First-principles data

With Ziman's formula (on r2SCAN's electron-phonon coupling, with PBEsol's spin-orbit correction), we obtain for BiLa<sub>3</sub>O [Pm-3m] a phonon-limited (1/ρ)(dρ/dT) at room temperature of 0.347 % per K.

With Ziman's formula (on r2SCAN's electron-phonon coupling, with PBEsol's spin-orbit correction), we obtain for CsHg<sub>3</sub>Pt [Pm-3m] a phonon-limited (1/ρ)(dρ/dT) at room temperature of 0.337 % per K.